{"formula": "vacuum-separated HfO₂ (100) slab containing 6 cation layers and constructed from the monoclinic structure (space group P21/c)", "case": "ε∥ = -3% (biaxial), no surface passivation", "xc": "HSE06 on r2SCAN+rVV10 geometries", "remark": "not checked against measurements; the k-mesh can miss a band edge", "ionisation energy (mean of both faces) [eV]": 8.33, "electron affinity (mean of both faces) [eV]": 2.80, "calculated band gap (counting any surface states) [eV]": 5.53}
{"formula": "vacuum-separated ZrO₂ (100) slab containing 8 cation planes and constructed from the cubic structure (space group Fm-3m)", "case": "no adsorbates, symmetry imposed", "xc": "r2SCAN+rVV10", "remark": "not checked against measurements; keeps its phase only while its symmetry is held; the k-mesh can miss a band edge", "ionisation energy (mean of both faces) [eV]": 6.96, "electron affinity (mean of both faces) [eV]": 4.24, "calculated band gap (counting any surface states) [eV]": 2.73}